Q: What does SevenNet-0 (machine-learned potential) give for rock-salt strontium telluride (Fm$\bar{3}$m) (+3% (001) biaxial strain, out-of-plane dimension fixed)?
A: The energy relative to the unstrained cell is 13.69 meV/atom and the mean in-plane stress, positive in tension is 1.802 GPa.

Q: What does PET-OMat-S (machine-learned potential) give for FePtNi$_6$ (Cmcm) (-0.75% isotropic strain within the (010) plane)?
A: The energy relative to the unstrained cell is 1.485 meV/atom and the mean in-plane stress, positive in tension is -2.740 GPa.

Q: What does MEAM (force field) give for wurtzite aluminum nitride (+1.2% [0001] uniaxial strain)?
A: The energy relative to the unstrained cell is 1.136 meV/atom and the uniaxial stress, positive in tension is 2.960 GPa.

Task: estimate the GFN1-xTB (tight binding) result for In2Ga3P5 (R3m) (-2.25% biaxial strain in the (0001) plane).
Answer: energy relative to the unstrained cell 10.96 meV/atom and mean in-plane stress, positive in tension -3.401 GPa